First-principles data

Within DFT (r2SCAN), Ga2BP3 (P3m1) (remark: doubtful) is found to have a mean electron effective mass of 0.38 electron masses.
BiGaO3 (Pnma) was studied in DFT (LDA) (remark: doubtful), where its mean electron effective mass equals 0.64 electron masses.
Within r²SCAN+D3(BJ), Y2STe2 (R3m) (remark: doubtful) is found to have a mean electron effective mass of 0.61 electron masses.
Hf2PtNiSi2 (R3m) was studied in r²SCAN-L (remark: doubtful), where its mean electron effective mass equals 1.03 electron masses.
Within DFT-PBEsol, Ga6N5P (R3) is found to have a mean electron effective mass of 0.14 electron masses.
CaZnAsCl (R-3m) was studied in r²SCAN+D3(BJ), where its mean electron effective mass equals 0.17 electron masses.
Within BLYP, MgPb2Sn2Se5 (Imm2) (remark: doubtful: the gap is so narrow that the bands may be inverted) is found to have a mean electron effective mass of 0.19 electron masses.
MoSeTe (P6_3mc) was studied in DFT (LDA), where its mean electron effective mass equals 0.53 electron masses.
Within DFT-PBEsol, K3Na3Sb2 (Cm) is found to have a mean electron effective mass of 0.10 electron masses.
ordered Cd0.5Zn0.5Se0.75Te0.25 (R3m) was studied in DFT (r2SCAN), where its mean electron effective mass equals 0.11 electron masses.
Ba2CaS3 (Immm) was studied in SCAN (remark: doubtful), where its mean electron effective mass equals 0.44 electron masses.
Within mBJ, calcium orthovanadate (C2/m) is found to have a mean electron effective mass of 2.95 electron masses.